First-principles data

DFT (r2SCAN) gives InLa₁₂Si₆ [Im3̄] a ΔHf of -0.60 eV/atom.